Calculations on a surface Mg atom (bonded to 5 O; 2.2 Å below the adsorbate-free surface's top heavy atom) beside intact adsorbed ZrCp(NMe2)3 on clean MgO(100) (areal coverage of 0.71 per square nanometer) with r2SCAN ΔSCF on r2SCAN+rVV10 geometries (remark: its lab check passed, but had no case like this; its calibration, in a metal, may not carry over; a bond of the surface opens) yield a core-level Mg 2p3/2 binding energy (from the vacuum level of the adsorbate-free surface, calibrated to one measured line) of 53.43 eV.
With HSE06 ΔSCF on r2SCAN+rVV10 geometries, we obtain for a Mg atom (bonded to 6 C, and to 2 N of the surface) of intact adsorbed MgCp2 on amorphous Si3N4 with 4.3 NH2 and 4.3 NH per nm² (coverage 0.86 per nm²) (remark: its lab check passed, but had no case like this; one small patch, and a learned potential made the glass; the surface is metastable, as it has a lower form; partly dissociated, with a bond stretched by over 18%; its calibration, in a metal, may not carry over) a core-level Mg 2p3/2 binding energy (from the vacuum level of the adsorbate-free surface, calibrated to one measured line) of 54.27 eV.
Calculations on a Mg atom (bonded to 2 C, and to 2 O of the surface) of intact adsorbed MgCp2 on pristine am-InGaZnO4 surface (areal coverage of 0.86 per square nanometer) with r2SCAN ΔSCF on r2SCAN+rVV10 geometries (remark: its lab check passed, but had no case like this; one small patch, and a learned potential made the glass; partly dissociated, with a bond stretched by over 18%; its calibration, in a metal, may not carry over; at best metastable, as a reacted form is lower) yield a core-level Mg 2p3/2 binding energy (from the vacuum level of the adsorbate-free surface, calibrated to one measured line) of 56.20 eV.
Calculations on a Mg atom (in C5H5Mg; bonded to 5 C, and to 2 O of the surface) of the adsorbed product of the step O-H* + MgCp2 → O-Mg(C5H5)* + CpH on silanol-terminated SiO2 (α-cristobalite, (101) face) with 4.9 single ≡Si–OH sites per nm² (areal coverage of 0.61 per square nanometer) with r2SCAN ΔSCF on r2SCAN+rVV10 geometries (remark: its lab check passed, but had no case like this; its calibration, in a metal, may not carry over; the product may have lower forms) yield a core-level Mg 2p3/2 binding energy (from the vacuum level of the adsorbate-free surface, calibrated to one measured line) of 56.48 eV.
Calculations on a Mg atom (bonded to 7 C, and to 2 N of the surface) of intact adsorbed MgCp2 on NH2- and H-passivated Si(100)-2×1 (one of each per dimer, NH2 lining one side of the row and H the other) (areal coverage of 0.85 per square nanometer) with PBEsol ΔSCF on r2SCAN+rVV10 geometries (remark: its lab check passed, but had no case like this; partly dissociated, with a bond stretched by over 18%; its calibration, in a metal, may not carry over) yield a core-level Mg 2p3/2 binding energy (from the vacuum level of the adsorbate-free surface, calibrated to one measured line) of 54.18 eV.
Calculations on a Mg atom (bonded to 5 C, and to 2 Ni and Al of the surface) of intact adsorbed MgCp2 on clean NiAl(110) (areal coverage of 1.08 per square nanometer) with PBEsol ΔSCF on r2SCAN+rVV10 geometries (remark: its lab check passed, but had no case like this; partly dissociated, with a bond stretched by over 18%; its calibration, in a metal, may not carry over) yield a core-level Mg 2p3/2 binding energy (from the Fermi level, calibrated to one measured line) of 50.26 eV.